ωB97M-V//r2SCAN+rVV10 gives the etch step (*Si)Si(OH)3 + H2O2(g) → *Si(OH) + Si(OH)4(g) (H2O2 breaking the last Si-Si back bond; once the site has reacted with 2 H2O) on Si(100)-(2×1) surface with every surface dimer terminated by one H per atom (surface unit cell of 1.18 nm²) (remark: not checked against measurements) an adsorption energy before reaction (negative if bound) of -0.46 eV, a reaction energy at infinite separation of both reactants and products of -5.17 eV, a reaction energy before product desorption, relative to the separated reactants of -5.85 eV and an energy of the desorbed gaseous product relative to its adsorbed state of 0.67 eV.
HSE06-D3(BJ)//r2SCAN+rVV10 with a ωB97M-V cluster correction predicts that the etch step (*O)3Si(OCH3) + H2O(g) → (*O)3Si(OH) + CH3OH(g) (H2O replacing OCH3) on (101) surface of α-cristobalite SiO2 with a single-silanol density of 4.9 nm⁻² (1.63 nm² supercell) (remark: not checked against measurements) has a reactant adsorption energy (negative if bound) of -0.68 eV, an energy of reaction for infinitely separated reactants and products of 0.13 eV, an energy of the adsorbed products relative to the separated reactants of -0.52 eV and an energy required to desorb the volatile reaction product of 0.66 eV.